Formula; Space group; Functional; Theoretical density [g cm⁻³]; Mean nearest-neighbor separation [Å]; Lattice parameter a [Å]; c lattice constant [Å]; d_avg (S site to first-shell neighbours) [Å]
rhombohedral ordered AlIn₀.₅Ga₀.₅S₃; R3, #146; DFT (LDA); 3.967; 2.384; 6.145; 16.55; 2.430